Computed values

When S at the Σ7 (21-30)[0001] STGB in hcp Ru (solute coverage 1.64 atoms/nm²) is calculated with RPBE (remark: the same calculation in r2SCAN missed its lab check), the segregation energy at the most favorable segregation site, referenced to the lowest-energy bulk Ru site (negative means segregation is favorable) is -2.24 eV.